{"formula": "ScCp2Cl adsorbed on Al/Sc-terminated Al3Sc(111) precovered with 3.4 CH3CH(CH2)CH3 per nm²", "case": "2.03 nm² cell", "xc": "rev-vdW-DF2", "remark": "this method missed its lab check on clean surfaces", "energy of adsorption (negative = exothermic) [eV]": -0.52}
{"formula": "ZrCp(NMe2)3 adsorbed on hydroxylated monoclinic HfO2(001), with 7.6 bridging OH per nm²", "case": "coverage 0.95 per nm², intact", "xc": "r2SCAN+rVV10", "remark": "not checked against measurements; at best metastable, as a reacted form is lower in r2SCAN+rVV10", "adsorption energy, defined as E(adsorbate/surface) − E(surface) − E(free adsorbate) [eV]": -1.46}
{"formula": "SiH3Cl adsorbed on Si-terminated CoSi2(111) precovered with 1.3 iPr-amd per nm²", "case": "1.49 nm² cell, iPr-amd: N,N'-diisopropylacetamidinate", "xc": "rev-vdW-DF2", "remark": "this method missed its lab check on clean surfaces", "energy of adsorption (negative = exothermic) [eV]": -0.38}
{"formula": "IrCl(CO)3 adsorbed on Ir(111) with an B precoverage of 21.3 nm⁻²", "case": "1.03 nm² cell", "xc": "optB88-vdW//rev-vdW-DF2", "remark": "the same calculation in rev-vdW-DF2 missed its lab check on clean surfaces; the surface itself rearranges; an adsorbed state may be short-lived; the search may have missed a lower arrangement of the layer", "energy of adsorption (negative = exothermic) [eV]": -2.30}
{"formula": "N2H4(ads) on Rh(100)", "xc": "optB88-vdW//rev-vdW-DF2", "remark": "the same calculation in rev-vdW-DF2 missed its lab check", "energy of adsorption (negative = exothermic) [eV]": -1.65, "ΔEf [NH3(g)/H2(g) reference] [eV]": 0.23}
{"formula": "C2H4 adsorbed on Al-terminated NiAl(100)", "xc": "optB88-vdW//rev-vdW-DF2", "remark": "the same calculation in rev-vdW-DF2 missed its lab check", "energy of adsorption (negative = exothermic) [eV]": -1.85, "ΔEf [CH4(g)/H2(g) reference] [eV]": 0.46}
{"formula": "H2O adsorbed on Mo(321) with a precoverage of 3.0 (CH3)3CN nm⁻²", "case": "1.67 nm² cell", "xc": "r2SCAN+rVV10//rev-vdW-DF2", "remark": "the same calculation in rev-vdW-DF2 missed its lab check on clean surfaces; the layer rearranges into a lower form than its reference; the search may have missed a lower arrangement of the layer", "energy of adsorption (negative = exothermic) [eV]": -0.89}
{"formula": "Si2Cl6(ads) on clean Pt(111)", "case": "coverage 0.94 per nm², intact", "xc": "vdW-DF2", "remark": "the same calculation in r2SCAN+rVV10 missed its lab check; at best metastable, as a reacted form is lower in r2SCAN+rVV10", "adsorption energy, defined as E(adsorbate/surface) − E(surface) − E(free adsorbate) [eV]": -0.58}
{"formula": "ZrCp(NMe2)3 adsorbed on bare Si0.5Ge0.5(100), with buckled dimers (p(2×2))", "case": "coverage 0.82 per nm², intact", "xc": "RPBE-D3//r2SCAN+rVV10", "remark": "the same calculation in r2SCAN+rVV10 missed its lab check; partly dissociated, with a bond stretched by over 18%; one random arrangement of the alloy", "adsorption energy, defined as E(adsorbate/surface) − E(surface) − E(free adsorbate) [eV]": -2.34}
{"formula": "Al(CH3)3 adsorbed on Al/Ir-terminated IrAl(110) precovered with 7.8 CH3 per nm²", "case": "1.02 nm² cell", "xc": "optB88-vdW//rev-vdW-DF2", "remark": "the same calculation in rev-vdW-DF2 missed its lab check on clean surfaces; an adsorbed state may be short-lived", "energy of adsorption (negative = exothermic) [eV]": -0.64}
{"formula": "GaMe3 adsorbed on bare tetragonal SrTiO3(001), SrO-ended", "case": "coverage 0.83 per nm², intact", "xc": "r2SCAN+rVV10", "remark": "not checked against measurements; the real surface's reconstruction is left out", "adsorption energy, defined as E(adsorbate/surface) − E(surface) − E(free adsorbate) [eV]": -2.35}
{"formula": "adsorbed RhCl3 on RhAl(110) (mixed Al/Rh termination, Cl precoverage 5.9 nm⁻²)", "case": "1.01 nm² cell", "xc": "r2SCAN+rVV10//rev-vdW-DF2", "remark": "the same calculation in rev-vdW-DF2 missed its lab check on clean surfaces; an adsorbed state may be short-lived", "energy of adsorption (negative = exothermic) [eV]": -3.26}
{"formula": "HCHO adsorbed on Ru(0001) with a precoverage of 5.9 C2H5 nm⁻²", "case": "1.02 nm² cell", "xc": "RPBE//rev-vdW-DF2", "remark": "the same calculation in rev-vdW-DF2 missed its lab check on clean surfaces", "energy of adsorption (negative = exothermic) [eV]": 0.14, "coverage-induced change in adsorption energy from the clean surface (positive if weaker) [eV]": 0.72}
{"formula": "SF6 adsorbed on hydroxylated β-Ga2O3(010), with 5.8 terminal OH and 5.8 bridging OH per nm²", "case": "coverage 0.73 per nm², intact", "xc": "rev-vdW-DF2//r2SCAN+rVV10", "remark": "not checked against measurements", "adsorption energy, defined as E(adsorbate/surface) − E(surface) − E(free adsorbate) [eV]": -0.23}
{"formula": "SiH3CH3 adsorbed on Si-terminated IrSi(011) (axes b < a < c) precovered with 4.4 PF3 per nm²", "case": "1.57 nm² cell", "xc": "r2SCAN+rVV10//rev-vdW-DF2", "remark": "the same calculation in rev-vdW-DF2 missed its lab check on clean surfaces", "energy of adsorption (negative = exothermic) [eV]": -0.30}
{"formula": "SiH3(NMe2) adsorbed on hydroxylated monoclinic ZrO2(001), with 7.5 bridging OH per nm²", "case": "coverage 0.93 per nm², intact", "xc": "ωB97M-V//r2SCAN+rVV10", "remark": "not checked against measurements; at best metastable, as a reacted form is lower in r2SCAN+rVV10", "adsorption energy, defined as E(adsorbate/surface) − E(surface) − E(free adsorbate) [eV]": -0.87}
{"formula": "H2 on fluorinated wurtzite ZnO(10-10), surface F density 11.9 × 10¹⁴ cm⁻²", "case": "coverage 0.75 per nm², intact", "xc": "rev-vdW-DF2//r2SCAN+rVV10", "remark": "not checked against measurements; the surface is metastable, as it has a lower form", "adsorption energy, defined as E(adsorbate/surface) − E(surface) − E(free adsorbate) [eV]": -0.07}
{"formula": "SiH3Cl* on Si-terminated NbSi2(10-12) precovered by N(CH3)2* at 3.9 nm⁻²", "case": "1.53 nm² cell", "xc": "r2SCAN+rVV10//rev-vdW-DF2", "remark": "the same calculation in rev-vdW-DF2 missed its lab check on clean surfaces; an adsorbed state may be short-lived", "energy of adsorption (negative = exothermic) [eV]": -0.34}
{"formula": "Rh(CH2CHCH2)(CO)2 adsorbed on Si-terminated MnP-type RhSi(011) (axes b < a < c) precovered with 20.2 Rh per nm²", "case": "1.58 nm² cell", "xc": "r2SCAN+rVV10//rev-vdW-DF2", "remark": "the same calculation in rev-vdW-DF2 missed its lab check on clean surfaces; an adsorbed state may be short-lived; it may split as it lands", "energy of adsorption (negative = exothermic) [eV]": -5.24, "coverage-induced change in adsorption energy from the clean surface (positive if weaker) [eV]": -2.09}
{"formula": "Al(N(CH3)2)2F adsorbate on the (110) face of RuAl terminated by aluminum and ruthenium", "xc": "RPBE//rev-vdW-DF2", "remark": "the same calculation in rev-vdW-DF2 missed its lab check", "energy of adsorption (negative = exothermic) [eV]": -1.18, "formation energy with Al(s), CH4(g), NH3(g), HF(g) and H2(g) as reference species [eV]": 1.80}
{"formula": "SiH3Cl on Si-terminated C54 TiSi2(111) with 15.4 preadsorbed F atoms per nm²", "case": "1.36 nm² cell", "xc": "optB88-vdW//rev-vdW-DF2", "remark": "the same calculation in rev-vdW-DF2 missed its lab check on clean surfaces; the surface itself rearranges; the layer rearranges into a lower form than its reference; the layer has a lower arrangement that the search missed; may include a further rebuilding of the surface", "energy of adsorption (negative = exothermic) [eV]": -0.38}
{"formula": "Ni(PF3)4 adsorbed on Ni/Si-terminated NiSi(111) precovered with 5.2 Cl per nm²", "case": "1.54 nm² cell", "xc": "RPBE//rev-vdW-DF2", "remark": "the same calculation in rev-vdW-DF2 missed its lab check on clean surfaces; the search may have missed a lower arrangement of the layer", "energy of adsorption (negative = exothermic) [eV]": 0.36, "coverage-induced change in adsorption energy from the clean surface (positive if weaker) [eV]": 0.11}
{"formula": "OH(ads) on clean Au(111)", "case": "coverage 0.86 per nm², intact", "xc": "RPBE", "remark": "the same calculation in r2SCAN+rVV10 missed its lab check; the real surface's reconstruction is left out", "adsorption energy, defined as E(adsorbate/surface) − E(surface) − E(free adsorbate) [eV]": -1.66}
{"formula": "CF4 on GaN(0001) with the top Ga atoms 75% NH2- and 25% NH3-covered", "case": "coverage 0.95 per nm², intact", "xc": "RPBE-D3//r2SCAN+rVV10", "remark": "not checked against measurements; the slab has an unscreened polarization field", "adsorption energy, defined as E(adsorbate/surface) − E(surface) − E(free adsorbate) [eV]": -0.12}
{"formula": "CF2 adsorbed on bare rutile-phase GeO2(110)", "case": "coverage 0.93 per nm², intact", "xc": "ωB97M-V//r2SCAN+rVV10", "remark": "not checked against measurements; depends on the slab's thickness", "adsorption energy, defined as E(adsorbate/surface) − E(surface) − E(free adsorbate) [eV]": -1.97}
{"formula": "adsorbed SiCl3I on the Mo–Si-terminated t-MoSi2(110) surface (t = tetragonal)", "xc": "rev-vdW-DF2", "remark": "this method missed its lab check", "energy of adsorption (negative = exothermic) [eV]": -2.30, "ΔEf [HCl(g)/SiH4(g)/HI(g)/H2(g) reference] [eV]": -5.30}
{"formula": "WO2* on Si-terminated tetragonal WSi2(112) with O* preadsorbed at 12.1 nm⁻²", "case": "1.24 nm² cell", "xc": "optB88-vdW//rev-vdW-DF2", "remark": "the same calculation in rev-vdW-DF2 missed its lab check on clean surfaces; the surface itself rearranges; the layer rearranges into a higher form than its reference, and a lower one may exist; an adsorbed state may be short-lived; may include a further rebuilding of the surface", "energy of adsorption (negative = exothermic) [eV]": -4.90}
{"formula": "SiMe4 adsorbed on Ge(100)-(2×1), with one OH and one H on each dimer, and every OH on the same side of the row", "case": "coverage 0.78 per nm², intact", "xc": "r2SCAN+rVV10", "remark": "not checked against measurements", "adsorption energy, defined as E(adsorbate/surface) − E(surface) − E(free adsorbate) [eV]": -0.38}
{"formula": "ethanethiol (EtSH) on the bare (100) facet of NiO", "case": "coverage 0.73 per nm², intact", "xc": "rev-vdW-DF2//r2SCAN+rVV10", "remark": "not checked against measurements; no Hubbard U", "adsorption energy, defined as E(adsorbate/surface) − E(surface) − E(free adsorbate) [eV]": -0.97}
{"formula": "Al(C2H5)I2* on Al/Cu-terminated θ-CuAl2(101)", "xc": "optB88-vdW//rev-vdW-DF2", "remark": "the same calculation in rev-vdW-DF2 missed its lab check; some starts fell apart, so it may be short-lived", "energy of adsorption (negative = exothermic) [eV]": -1.87, "formation energy relative to Al(s), CH4(g), HI(g) and H2(g) [eV]": -2.63}
{"formula": "Cl2 adsorbate on a hydroxylated In2O3(111) surface (bixbyite structure) with a bridging OH coverage of 3.4 per nm²", "case": "coverage 0.56 per nm², intact", "xc": "r2SCAN+rVV10", "remark": "not checked against measurements; partly dissociated, with a bond stretched by over 18%; a bond of the surface opens", "adsorption energy, defined as E(adsorbate/surface) − E(surface) − E(free adsorbate) [eV]": -0.97}
{"formula": "SiCl4 adsorbed on Si-terminated Mo3Si(110) precovered with 7.4 Br per nm²", "case": "1.35 nm² cell", "xc": "optB88-vdW//rev-vdW-DF2", "remark": "the same calculation in rev-vdW-DF2 missed its lab check on clean surfaces", "energy of adsorption (negative = exothermic) [eV]": -0.47, "coverage-induced change in adsorption energy from the clean surface (positive if weaker) [eV]": 0.06}